DFT results

bare W(110) slab, reaction C2H5S* → C2H5* + S* at a full inhibitor layer of ethanethiol (bound by EtSH → C2H5S* + ½ H2; 6.1 per nm²), 1.48 nm² periodic slab model by transition-state theory on r2SCAN+rVV10 (remark: this method missed its lab check on layers' densities and losses; other bonds change too; the loss may only thin the layer; the product can fall back, so it assumes a further step that takes 1 s; the products may lie far above their lowest places; with estimated vibrations) → log₁₀ of the net reaction rate per surface site (s⁻¹) at 150 °C, side reactions ignored 5.4